Relaxed structures from a DFT study of gaseous Sn(MeCp)2; name: bis(methylcyclopentadienyl)tin

They can include metastable forms and fragments. An ion may have rearranged or come apart. Learned potentials proposed many of the starting structures.

The neutral form of Sn(MeCp)2 (12 C, 14 H and 1 Sn atoms, singlet), relaxed in ωB97X-D3(BJ):
27
pbc="F F F"
Sn 0.581 1.046 0.409
C -1.253 -0.265 1.572
C -1.885 0.407 0.478
C -2.457 -0.236 -0.756
C -2.011 1.777 0.852
C -1.493 1.94 2.16
C -1.023 0.689 2.608
H -1.065 -1.338 1.631
H -2.393 0.433 -1.629
H -1.935 -1.172 -1.004
H -3.521 -0.484 -0.606
H -2.459 2.557 0.232
H -1.431 2.881 2.709
H -0.555 0.481 3.571
C 2.763 -0.422 -0.316
C 1.537 -1.027 -0.722
C 1.007 -2.359 -0.264
C 0.993 -0.207 -1.76
C 1.898 0.871 -1.996
C 2.984 0.731 -1.108
H 3.426 -0.81 0.46
H 1.478 -3.179 -0.832
H -0.079 -2.437 -0.418
H 1.215 -2.534 0.803
H 0.088 -0.424 -2.329
H 1.761 1.667 -2.73
H 3.829 1.415 -1.018

The cation of Sn(MeCp)2 (12 C, 14 H and 1 Sn atoms, charge +1, doublet), relaxed in ωB97X-D3(BJ):
27
pbc="F F F"
Sn 0.471 0.941 -0.484
C 0.574 -2.104 -1.068
C -0.315 -1.688 -2.121
C -0.047 -1.736 -3.58
C -1.563 -1.259 -1.501
C -1.452 -1.452 -0.146
C -0.108 -1.995 0.131
H 1.578 -2.506 -1.215
H -0.548 -2.62 -4.015
H -0.464 -0.857 -4.096
H 1.027 -1.822 -3.8
H -2.44 -0.904 -2.043
H -2.229 -1.284 0.602
H 0.262 -2.29 1.115
C -0.114 2.636 1.217
C 0.053 1.375 1.875
C -0.98 0.651 2.689
C 1.433 1.014 1.732
C 2.101 2.056 1.018
C 1.145 3.055 0.705
H -1.05 3.195 1.158
H -1.992 0.806 2.29
H -0.967 1.038 3.72
H -0.775 -0.428 2.74
H 1.9 0.121 2.15
H 3.164 2.08 0.77
H 1.338 3.979 0.158

The anion of Sn(MeCp)2 (12 C, 14 H and 1 Sn atoms, charge -1, doublet), relaxed in ωB97X-D3(BJ):
27
pbc="F F F"
Sn -0.839 0.318 1.244
C -1.092 3.197 -0.831
C -0.166 2.177 -1.049
C 1.331 2.316 -1.095
C -0.902 0.94 -1.167
C -2.308 1.273 -1.096
C -2.411 2.64 -0.848
H -0.842 4.244 -0.632
H 1.802 1.969 -0.157
H 1.621 3.37 -1.238
H 1.772 1.73 -1.919
H -0.501 0.022 -1.604
H -3.131 0.56 -1.182
H -3.34 3.193 -0.68
C 0.457 -2.952 1.784
C 0.503 -2.307 0.548
C -0.096 -2.795 -0.743
C 1.183 -1.048 0.74
C 1.617 -1.004 2.119
C 1.133 -2.145 2.756
H -0.055 -3.898 1.983
H 0.594 -2.653 -1.593
H -1.032 -2.26 -0.987
H -0.336 -3.868 -0.681
H 1.614 -0.449 -0.067
H 2.189 -0.193 2.576
H 1.238 -2.379 3.819

The neutral form of Sn(MeCp) (6 C, 7 H and 1 Sn atoms, doublet), relaxed in ωB97X-D3(BJ):
14
pbc="F F F"
Sn -0.824 2.137 -1.028
C -0.19 -0.334 -1.092
C -0.212 -0.431 0.341
C -1.179 -1.251 1.146
C 0.754 0.445 0.838
C 1.402 1.1 -0.26
C 0.878 0.544 -1.466
H -0.766 -0.955 -1.782
H -0.894 -1.262 2.208
H -1.214 -2.294 0.791
H -2.202 -0.844 1.079
H 0.939 0.653 1.893
H 2.251 1.782 -0.195
H 1.257 0.71 -2.474

The cation of Sn(MeCp) (6 C, 7 H and 1 Sn atoms, charge +1, singlet), relaxed in ωB97X-D3(BJ):
14
pbc="F F F"
Sn -0.734 1.945 -0.388
C -0.231 -0.292 -1.139
C -0.289 -0.357 0.291
C -1.215 -1.209 1.109
C 0.769 0.47 0.788
C 1.487 1.016 -0.322
C 0.868 0.544 -1.516
H -0.89 -0.828 -1.824
H -1.398 -0.774 2.101
H -0.752 -2.198 1.258
H -2.177 -1.365 0.601
H 1.012 0.621 1.842
H 2.363 1.663 -0.265
H 1.185 0.765 -2.536

The anion of Sn(MeCp) (6 C, 7 H and 1 Sn atoms, charge -1, triplet), relaxed in ωB97X-D3(BJ):
14
pbc="F F F"
Sn -0.801 2.422 -1.734
C -0.147 -0.406 -1.03
C -0.2 -0.481 0.359
C -1.146 -1.323 1.175
C 0.746 0.459 0.887
C 1.372 1.111 -0.173
C 0.801 0.62 -1.404
H -0.752 -0.992 -1.728
H -0.62 -1.866 1.981
H -1.653 -2.07 0.544
H -1.931 -0.709 1.653
H 0.902 0.668 1.95
H 2.14 1.884 -0.1
H 1.292 0.683 -2.38
